{"compound": "ferroelectric lithium metaniobate", "space_group": "No. 161", "system": "oxygen self-interstitial", "method": "r²SCAN with HSE06 band edges", "remark": "further charges may be stable", "number of unpaired spins in charge state +2": 0.00, "number of unpaired spins in charge state +1": 1, "number of unpaired spins in charge state 0": 0.00, "number of unpaired spins in charge state -2": 0.00}
{"compound": "CaPb2UO6", "space_group": "No. 14", "system": "(001) surface, top layer PbO, then O, from the bulk band edges", "method": "r²SCAN", "CBM depth below vacuum [eV]": 3.67}
{"compound": "Sr2MgRhO6", "space_group": "I4/m", "system": "(001) surface, ending in MgRhO4 over Sr2O2, from the bulk band edges", "method": "r²SCAN", "ionization energy [eV]": 5.80}
{"compound": "Sr2Ni3CuSi2", "space_group": "No. 156", "system": "(0001) surface, top layer Sr, then Ni and, on the other side, top layer Cu, then Si", "method": "r²SCAN", "γ_avg [J m⁻²]": 1.00, "half the trace of the mean surface stress tensor (tensile positive) [N/m]": 0.4}